DFT results

Crystal, Space group, Theory, Remark, Formation energy [eV/atom]
Ta3NbC4, Pmm2, GGA-PBE, -, -0.2
orthorhombic Mn3Ni3Sn2, No. 38, SevenNet-l3i5 (machine-learned potential), -, -0.1
ZrNb2H4, I41/a, GGA-PBE, -, -0.3
Tl3BiCl6, Fm-3m, GGA-PBEsol, -, -0.9
MoSeTe, P-6m2, TPSS, doubtful: it includes the strain energy of another functional's geometry, -0.4
Gd2SeS, R-3m, SevenNet-l3i5 (machine-learned potential), -, -2.0
orthorhombic RuCo4Si10, No. 71, GGA-PBEsol, doubtful: it includes the strain energy of another functional's geometry, -0.5
2H-BaMnO3, No. 194, GGA-PBEsol, not the ground state, -2.3
tetragonal RuCoAl2, No. 139, MACE-MPA-0 (machine-learned potential), -, -0.6
tetragonal SrCaTi2O6, No. 121, SevenNet-0 (machine-learned potential), -, -3.2
rhombohedral Na2Br3, No. 167, r²SCAN, doubtful: it includes the strain energy of another functional's geometry, -1.3
tetragonal CaAl2HfO6, No. 123, r²SCAN, -, -3.3